Computed values

Task: estimate the HSE result for Ta incorporated on the Hf sublattice next to La incorporated on the Hf sublattice in monoclinic hafnium oxide [P2$_1$/c] (charge -1, spin 1/2, about C1 symmetry, nucleus: Ta with 7 O at 1.98 to 2.25 Å, part of the defect and with the most spin) (remark: transition-metal guests' couplings missed their lab check; much of the isotropic part may be the PAW potential's error; the PAW potential made test molecules' isotropic parts too large; the orbital term is left out, and may be large; the isotropic part lacks core polarization; in a test radical the isotropic part was over 25% off the all-electron value).
Answer: isotropic hyperfine coupling constant of ¹⁸¹Ta -458 MHz

Task: estimate the HSE06 on r2SCAN+rVV10 geometries result for wurtzite CaO with 2 Zn for Ca in 16 formula units (one quasi-random cell, stress-free, space group Pm) (remark: not checked against measurements; the wurtzite cell's phonons weren't tested).
Answer: calculated band-gap energy 4.4 eV